## N5 Nb1 Ti2 Zr2 (No. 71), at 4 GPa
PBEsol results
mean density of states in a window of roughly ±0.2 eV centred on EF: 0.396 states/eV per atom